{"formula": "chalcopyrite MgSiAs2", "sg": "I-42d", "xc": "r2SCAN, quasi-harmonic to first order", "αc (300 K, r²SCAN) [10⁻⁶/K]": -2.8}
{"formula": "Sr3FeWMoO9", "sg": "P4mm", "xc": "r²SCAN", "computed band gap [eV]": 0.0}
{"formula": "Li2Ge2Te3", "sg": "Cm", "xc": "r2SCANh", "mean atomic volume [Å³ per atom]": 26}
{"formula": "MgSb2Se2S2", "sg": "P63mc", "xc": "r2SCAN+rVV10", "mass density [g/cm3]": 4.85, "decomposition energy (negative if stable) [meV/atom]": 54, "crystal binding energy relative to isolated atoms [eV/atom]": 3.35}
{"formula": "NiHf3S6", "sg": "R-3", "xc": "derived from Boltzmann transport at a constant relaxation time (r2SCAN's bands fitted to HSE06's, with spin-orbit coupling), and from Boltzmann transport with scattering in proportion to the density of states (r2SCAN's bands fitted to HSE06's, with spin-orbit coupling)", "zero-doping Seebeck coefficient α at 300 K on which the constant-τ and τ⁻¹ ∝ DOS models agree [μV K⁻¹]": -2}
{"formula": "NaGdTaNbO7", "sg": "Imma", "xc": "r²SCAN", "bulk modulus [GPa]": 155}
{"formula": "InGe2P", "sg": "Pmn21", "xc": "r2SCAN+rVV10", "formation enthalpy [eV/atom]": -0.1}
{"formula": "MgGa2GeN4", "sg": "I-42m", "xc": "r2SCAN+rVV10", "net magnetization [μB per atom]": 0.0}
{"formula": "TaSbO5", "sg": "Cc", "case": "temperature: 300", "xc": "Boltzmann equation in PET-MAD, on a structure that the potential relaxed and DFT didn't", "off-diagonal share of the lattice thermal conductivity at 300 K in an MLIP-based BTE calculation [%]": 2.00, "fractional four-phonon scattering rate Γ4/Γ_tot of heat-carrying phonons at 300 K from the Boltzmann transport equation (BTE) using an ML interatomic potential [%]": 3.0, "phonon mean free path at which the normalized cumulative κL reaches 0.5 (BTE with an MLFF, T = 300 K) [nm]": 67.3, "lattice thermal conductivity along the a axis at 300 K from the Boltzmann transport equation with a machine learning interatomic potential [W m-1 K-1]": 10.99, "κ_lat along the b axis at 300 K from the phonon Boltzmann equation with a machine-learned potential [W m-1 K-1]": 13.04, "κL along c at 300 K (MLIP-BTE) [W m-1 K-1]": 17.24}
{"formula": "ScMgRuSb", "sg": "F-43m", "case": "(210) surface", "xc": "r²SCAN", "surface energy [J/m^2]": 0.8}
{"formula": "TlNbO2F2", "sg": "Pc", "xc": "r2SCAN+rVV10", "low-frequency dielectric constant": 48}
{"formula": "Nb2Mn3Ni", "sg": "P63/mmc", "xc": "r²SCAN", "mass density [g/cm3]": 7.96, "decomposition energy (negative if stable) [meV/atom]": 22, "crystal binding energy relative to isolated atoms [eV/atom]": 4.63, "density of states at the Fermi energy [per eV per atom]": 0.95}
{"formula": "SrLa2C6", "sg": "R-3m", "xc": "r²SCAN", "formation enthalpy [eV/atom]": -0.1}
{"formula": "CuTeCl5", "sg": "P-1", "xc": "r2SCAN's bands fitted to HSE06's (with spin-orbit coupling)", "input bandgap (HSE06+SOC) [eV]": 2.16}
{"formula": "NiPt2O6", "sg": "C2/c", "xc": "r2SCANh", "computed band gap [eV]": 2.1}
{"formula": "ZnGa2GeN4", "sg": "I-4", "xc": "r²SCAN", "r2SCAN phonon thermal conductivity in the a direction at 300 K from Boltzmann transport theory [W m-1 K-1]": 87.99, "κL along b at 300 K (r2SCAN, phonon BTE) [W m-1 K-1]": 87.99, "κL along c at 300 K (r2SCAN-BTE) [W m-1 K-1]": 85.72, "phonon mean free path at 50% cumulative lattice thermal conductivity at 300 K (BTE, r2SCAN) [nm]": 372.0, "directionally averaged lattice thermal conductivity κl at 300 K for a monoisotopic composition (Peierls–Boltzmann equation, r2SCAN) [W m-1 K-1]": 97.98, "fractional four-phonon contribution to the inverse lifetime of heat-carrying phonons at 300 K from Boltzmann transport theory at the r2SCAN level [%]": 3.4}